Computed values

An O_C-Vac_C pair in cubic diamond (C) (charge +1, spin 1/2, about Cs symmetry, nucleus: C with 4 C at 1.54 to 1.56 Å, 4.4 Å from the atom with the most spin) was studied in PBEsol on HSE06 geometries (remark: may be spin-contaminated), where its carbon-13 contact hyperfine coupling equals -6.91 MHz, its axial component b of the carbon-13 hyperfine tensor (A∥ = a + 2b) equals -1.43 MHz and its net unpaired spin inside the atomic Voronoi polyhedron equals -0.012 electrons. Cl on C's site next to Mg on Si's site in 4H-SiC (P63mc) (4H polytype, charge 0, spin 1/2, on the hexagonal site of C and the quasi-cubic site of Si, about C1 symmetry, nucleus: C with 4 Si at 1.83 to 1.90 Å, 1.83 Å from the atom with the most spin, the higher in isotropic coupling's size of 2 such) was studied in r²SCAN on HSE06 geometries (remark: in a test radical the isotropic part was over 25% off the all-electron value), where its carbon-13 contact hyperfine coupling equals 31.6 MHz and its axial component b of the carbon-13 hyperfine tensor (A∥ = a + 2b) equals 2.26 MHz.